Computed values

Calculations on the Mg–Si complex (MgB–SiB) in hexagonal boron nitride (at the measured lattice, charge +1, spin 1/2, about C1 symmetry, nucleus: B with 3 N at 1.44 to 1.45 Å, 1.44 Å from the atom with the most spin) with r2SCAN on HSE06 geometries (remark: in a test radical the isotropic part was over 25% off the all-electron value) yield an isotropic hyperfine parameter a for ¹¹B of -19.0 MHz and an A_dip(¹¹B) (A∥ = A_iso + 2A_dip) of 4.69 MHz.